DFT results

At the PET-MAD-S 1.6 (machine-learned potential) level, NbSiC2 (space group P3m1) (uniaxially strained by -1.2% along [0001]) shows a V/N of 12.2 Å³ per atom.